First-principles data

NiMnTe3 (space group R-3m); r2SCAN+rVV10; enthalpy of formation: -0.35 eV atom⁻¹